First-principles data

Crystal; System; Functional; Remark; Result
pristine Ru(0001); loss peak (mostly the antisymmetric deformation of CH3 bonded to Ru and Si) in the infrared difference spectrum (after less before, reacting groups only, field normal to the surface, 20 cm-1 line width) of the step Cl* + SiMe3* → SiMe3Cl (earlier: SiMe3Cl dissociates at its bond to Cl), lateral cell size 1.0 nm²; r²SCAN+rVV10; "not checked against measurements; the product may have lower forms"; decrease in IR intensity per cell (single-line equivalent, matched by peak height) 1.2 km/mol
dissociation of adsorbed TiI into adsorbed Ti and adsorbed I on the Si-terminated (111) surface of C54 TiSi2; -; optB88-vdW//rev-vdW-DF2; this method puts whole depositions too far uphill; surface reaction energy ΔE, each adsorbate in its own cell 0.90 eV
gas-phase reaction SiH3(Me-amd) → SiH3 + Me-amd; Me-amd: N,N'-dimethylacetamidinato; a collision-limit estimate on CCSD(T)//PBE0-D3(BJ); "not checked against measurements; the program warned about an electronic state"; "log10 of an upper bound on the high-pressure rate constant in s⁻¹ at 200 °C -25.3; log10 of an upper bound on the high-pressure rate constant in s⁻¹ at 300 °C -17.6; log10 of an upper bound on the high-pressure rate constant in s⁻¹ at 400 °C -12.2"
amorphous 1:1:4 indium-gallium-zinc oxide; "Zn atom (bonded to 3 O and 1 H; to 4 O without the defect; 1.67 Å from the defect) at an O vacancy holding one H (charge -1; as H on metal; the missing O was bonded to 1 Ga and 2 Zn; nearest metals Zn at 1.6 Å, Zn at 1.7 Å, Zn at 2.1 Å, Zn at 2.2 Å and Zn at 3.3 Å)"; r2SCAN; "not checked against measurements; a learned potential made the glass; it may ionize in a larger cell; metals trap two of the electrons, and in HSE06 such forms are almost never as stable as charge +1; includes a lasting rearrangement of the glass; without the cell's charged background, about 0.2 eV higher per unit of positive charge; with the core hole its sign may differ"; "Zn 1s XPS binding energy shift (initial-state approximation) referenced to the mean of all Zn sites in the defect-free film 0.97 eV; initial-state ΔBE(Zn 1s) vs. the same atom without the defect 1.15 eV"
gaseous [BaCl2]2; -; PBE0-D3(BJ); -; "molecular dipole 12.82 D; HOMO energy, E_HOMO -7.16 eV; calculated HOMO-LUMO energy gap 5.38 eV; zero-point vibrational energy 9.9 kJ mol⁻¹; S⦵(298 K) 455 J/(mol K); harmonic frequency of the strongest IR band 216 cm⁻¹"
one N atom replacing one O atom in amorphous Ga-Zn oxide (Ga:Zn atomic ratio 5:1); O site, first coordination shell in the undefected structure: 3 Ga at 1.81, 1.87, 1.96 Å; HSE06 (relaxed in HSE06); "a learned potential made the glass; not checked against measurements, and a related check on crystals missed; the RPA puts such levels lower in energy; one site in one model"; trap depth Ec − Et (−/+) 1.66 eV
OH-covered SiO2 (101) surface (α-cristobalite model) with 4.9 (Si-O)3Si-OH groups per nm²; "etch step (*CH2)2(*O)SiF + H(g) → (*CH2)(*O)SiHF + *CH2• (H• breaking the Si-C back bond, from the Si side; CH2 in place of two of the site's O neighbours), lateral cell area of 1.63 nm²"; r²SCAN+rVV10; -; "silicon-hydrogen distance in the transition-state geometry, for the bond that forms 1.60 Å; Si-C separation at the saddle point (bond broken in the reaction) 2.08 Å; lower bound on the magnitude of the transition-state imaginary frequency 151 cm⁻¹"
Al(CH2CHCH2)I adsorbed on the Al/Rh-terminated RhAl(110) surface; -; r²SCAN+rVV10//rev-vdW-DF2; the same calculation in rev-vdW-DF2 missed its lab check; formation energy ΔEf with respect to solid aluminum and gaseous CH4, HI and H2 -0.11 eV
breaking of the H–O bond of surface-bound OH, giving H* and O*, on Ir(111) predosed to 5.8 O per nm²; simulation cell of 1.03 nm² in the surface plane; optB88-vdW//rev-vdW-DF2; not checked against measurements; surface reaction energy ΔE, each adsorbate in its own cell 0.23 eV
amorphous InGaZnO4 generated with a cooling rate of 270 K/ps; "O atom (neighbours Ga at 1.83 Å (which has 4 O), Ga at 1.87 Å (4 O), In at 2.16 Å (5 O); 2.41 Å from the defect) at an O vacancy (charge +2; the missing O was bonded to 3 In and 1 Ga; nearest metals In at 2.2 Å, In at 2.3 Å, Ga at 2.3 Å, In at 2.7 Å and In at 3.4 Å)"; r²SCAN ΔSCF; "not checked against measurements; a learned potential made the glass; the structure isn't a minimum in HSE06; without the cell's charged background, about 0.2 eV higher per unit of positive charge"; ΔEB(O 1s) with respect to the pristine-film O average 1.37 eV
loss of CO from Rh(CO)(PF3) to give Rh(PF3) in the gas phase; -; PBE0-D3(BJ)//ωB97X-D3(BJ); not checked against measurements; 0 K bond dissociation energy 1.64 eV
the reaction MoH2Cp2* → MoH2(cyclo[CCHCHCHCH])(Cp)* + H* on Mo(110) precovered with 1.1 (Cp) per nm²; 1.75 nm² cell; rev-vdW-DF2; this method missed its lab check on clean surfaces' barriers; apparent activation barrier, referenced to the gas-phase reactant -3.36 eV
bare AlN(10-10); ordered monolayer of the thiol C12H26S (R-SH → RS* + H*, R = dodecyl, H* on a surface anion), 4.32 molecules per nm², 2 per cell; rev-vdW-DF2; this kind of calculation missed its lab check; adlayer thickness from the outermost atom of the uncoated surface to that of the adsorbates, disregarding hydrogen 13.5 Å
SiBr2 adsorbed on Si-terminated ZrSi2(021) (axes c < a < b); -; rev-vdW-DF2; some starts fell apart, so it may be short-lived; "ΔZPE of adsorption 0.04 eV; total net Bader charge summed over the adsorbate atoms -0.29 e; work-function difference between the surface with and without the adsorbate, one adsorbate per 0.92 nm² 0.16 eV; maximum harmonic vibrational wavenumber of the adsorbate 401 cm⁻¹"
monoclinic (P21/c) Hf0.5Zr0.5O2 with Pb on 3.12% of the cation sites and compensating vacancies on 1.56% of the O sites; stress-free, one quasi-random Zr16Hf15PbO63 cell; LDA; not checked against measurements; "pseudocubic short-axis length 5.058 Å; median of the three pseudocubic lattice parameters 5.182 Å; longest pseudocubic lattice parameter 5.224 Å"
acidic Y–O hydrolysis (cluster: Y(OH)F(H2O)-OY(OH)2(H2O), model for: Y2O3, etchant: aq. H3O⁺); 3 additional explicit water molecules, 1 M etchant, hydrolysis; ωB97M-V/SMD//B3LYP-D4; "this method missed its lab check; includes the metal's uptake of water; the metal may hold too few waters; forms with a further bridge, which can be much lower, were left out"; "ΔG(separated reactants → reactant complex) at 25 °C -114.3 kJ mol⁻¹; Gibbs energy of the activated complex for yttrium–oxygen bond rupture minus that of the isolated reactants at 25 °C -70.4 kJ mol⁻¹; Gibbs energy ΔG of the post-reactive complex relative to the reactants at infinite separation (25 °C) -82.2 kJ mol⁻¹"